Crystal; Space group; Method; Calculated band gap [eV]
GeIrO4; P2_1/c; r2SCAN; 0.00
LiMnO2; P21/c; r2SCANh; 2.53